Computed values

RbAu2PSe4 [I222], (001) surface, 13.1 Å film
functional: r2SCAN
E$_{vac}$ − E$_{CBM}$: 3.62 eV

Bi2O2BrI [P4mm], sheet, 1 layer
functional: r2SCAN
remark: doubtful
E$_{vac}$ − E$_{CBM}$: 4.86 eV

tricalcium dinitride [P$\bar{3}$m1], (11$\bar{2}$0) slab, 9.6 Å thick layer
functional: HSEsol
E$_{vac}$ − E$_{CBM}$: 1.94 eV

cadmium(II) telluride [Pnma], (100) slab, 14.1 Å thick layer
functional: HSE06
E$_{vac}$ − E$_{CBM}$: 4.71 eV
measured: CdTe (cubic, F-43m): electron affinity 4.28 eV

Hf$_2$SnSe$_6$ [P$\bar{3}$1m], sheet, 3-layer-thick film
functional: TASK
E$_{vac}$ − E$_{CBM}$: 5.38 eV

chalcopyrite CuGaSe2 [I-42d], (110) surface, 7.9 Å film
functional: PBEsol+D3
E$_{vac}$ − E$_{CBM}$: 3.86 eV
measured: CuGaSe2 (I-42d): electron affinity 4 eV

Li$_2$Ba$_2$SbBi [P$\bar{6}$m2], (11$\bar{2}$0) slab, 7.4 Å thick layer
functional: r2SCAN
E$_{vac}$ − E$_{CBM}$: 2.93 eV

vacancy-ordered double perovskite Rb2ZrCl6 [Fm-3m], (111) surface, 17.5 Å film
functional: r²SCAN+rVV10
E$_{vac}$ − E$_{CBM}$: 3.18 eV

MgHg$_2$Zn$_2$Se$_5$ [I$\bar{4}$m2], (100) slab, 8.3 Å thick layer
functional: HISS
E$_{vac}$ − E$_{CBM}$: 4.05 eV

HfTiSi$_2$O$_8$ [Immm], (001) slab, 9.6 Å thick layer
functional: TASK
E$_{vac}$ − E$_{CBM}$: 5.31 eV

CuC$_3$NH$_4$I [P$\bar{1}$], sheet, 2-layer-thick film
functional: LDA
E$_{vac}$ − E$_{CBM}$: 3.70 eV

CaS$_2$O$_6$, sheet
functional: r2SCAN
E$_{vac}$ − E$_{CBM}$: 2.01 eV